{"compound": "ordered AlAs0.25P0.75", "space_group": "P3m1", "method": "LDA", "mean atomic volume [Å^3/atom]": 20.6}
{"compound": "Sr6PtAg", "space_group": "Amm2", "method": "r2SCAN+D3(BJ)", "mean atomic volume [Å^3/atom]": 39.5}
{"compound": "Ag2TeBr4I2", "space_group": "I4/m", "method": "HSE06", "mean atomic volume [Å^3/atom]": 37.1}
{"compound": "Li4PbSb2", "space_group": "R-3m", "method": "HSE06", "mean atomic volume [Å^3/atom]": 22.4}
{"compound": "PdCuZn2", "space_group": "Pmmn", "method": "AM05", "mean atomic volume [Å^3/atom]": 12.9}
{"compound": "LaScCu2O4", "space_group": "P-3m1", "method": "mBEEF", "mean atomic volume [Å^3/atom]": 15.8}
{"compound": "BaP2B2O7", "space_group": "R-3m", "method": "PET-OMAD-S (machine-learned potential)", "mean atomic volume [Å^3/atom]": 12.1}
{"compound": "K4Na3AgO4", "space_group": "I-42m", "method": "WC", "mean atomic volume [Å^3/atom]": 16.6}